| crystal | symmetry | functional | remark | result |
|---|---|---|---|---|
| magnesium silver platinum antimonide (Mg4AgPt3Sb4) | P-43m | GGA-PBEsol | doubtful | density of electronic states g(E) within roughly 0.4 eV on either side of the Fermi level 0.309 states/eV per atom; mixing energy relative to MgPtSb and MgAgSb in the F-43m structure -12.44 meV atom⁻¹ |
| intermetallic Pt3RhCu2Al6 | I4mm | HSE | - | density of electronic states g(E) within roughly 0.4 eV on either side of the Fermi level 0.272 states/eV per atom |
| Ta3NbV2C6 | P4mm | optB88-vdW | - | density of electronic states g(E) within roughly 0.4 eV on either side of the Fermi level 0.483 states/eV per atom |
| rhenium diboride | P63/mmc | OFR2 | - | density of electronic states g(E) within roughly 0.4 eV on either side of the Fermi level 0.374 states/eV per atom |